Simulation summary

Zn2ScSbO6 in R3 by r2SCAN + SOC -> spin splitting ΔEVB 17 meV, valence-band spin-splitting strength αv 0.07 eV Å, conduction-band spin splitting Δc 0.00 meV
V2S3 in P-1 by r2SCAN -> shear modulus of elasticity 53.9 GPa, Young's modulus 130 GPa, Poisson's ratio ν 0.20, ρ 3.82 g cm⁻³, K 72.5 GPa, universal elastic anisotropy index 0.15 [experiment: V2S3 (phase not stated): density 4.72 g/cm³ (294 K)]
CsYP2Se7 in C2 by r2SCAN + SOC -> spin splitting ΔEVB 11 meV, valence-band spin-splitting strength αv 0.18 eV Å, conduction-band spin splitting Δc 14 meV, spin-splitting strength α in the conduction band 0.32 eV Å
C2H10Cl2N2 in P21/c by r2SCAN+rVV10 -> formation energy relative to the convex hull 80 meV/atom, crystal binding energy relative to isolated atoms 3.68 eV atom⁻¹, ρ 1.51 g cm⁻³
Ca5AgAu4 in P4/mmm by r2SCAN -> Ag 4d orbital occupancy per atom 9.9, occupied Ag 4d band center relative to the Fermi level -5.06 eV, Au 5d orbital occupancy per atom 9.9, occupied Au 5d band center relative to the Fermi level -4.74 eV
K2TlSbCl6 in R3 by r2SCAN+rVV10 -> mean K Bader volume 21.8 Å^3, mean Tl Bader volume 31.6 Å^3, mean Sb Bader volume 19.1 Å^3, mean Cl Bader volume 35.6 Å^3
GaAl3N4 in Pm by r2SCAN -> C46 -1.4 GPa
K4Ge(P2S6)2 in C2/c by r2SCAN+rVV10 -> EFG tensor eigenvalue Vzz for Ge -3.66 ×10²¹ V/m², asymmetry parameter of the electric field gradient at Ge 0.32, abs(CQ) for Ge 17.3 MHz, highest pure quadrupole resonance frequency of germanium 2.87 MHz